Calculated properties

According to B3LYP-D4/C-PCM with no outer waters, [MoF$_6$]- in aqueous media (doublet state, octahedral geometry) has a zero-point energy correction of 28.5 kJ mol⁻¹, a harmonic ν$_s$(Mo–L) of 657 cm^-1 and a number of atoms coordinated to Mo of 6.